First-principles data

H-covered Si(001)-2×1, reaction Si2H6(g) + H* → Si2H5* + H2(g) (exchange with a surface group; the molecule's Si atom gives one of its own H atoms to the leaving group, and takes the surface's) at a surface Si atom, 2.36 nm² cell / transition-state theory on ωB97M-V//r2SCAN+rVV10 (remark: not checked against measurements) / log10 of the reaction rate per free site in s⁻¹ from the gas at 1 Torr and 400 °C -10.3 / log10 of the reaction rate per free site in s⁻¹ from the gas at 1 Torr and 600 °C -7.1 / log10 of the reaction rate per free site in s⁻¹ from the gas at 1 Torr and 800 °C -5.0 / log10 of the reaction rate per free site in s⁻¹ from the gas at 1 Torr and 1000 °C -3.5 / log10 of the rate constant in s⁻¹ from the adsorbed state at 400 °C -3.0 / log10 of the rate constant in s⁻¹ from the adsorbed state at 600 °C 0.9